When CuTi15O32 (#12) is calculated with r2SCANh, the formation energy is -3.1 eV/atom. We ran PBEsol on Li18BeZn5P3 (P31m) and found that its formation energy is -0.4 eV/atom.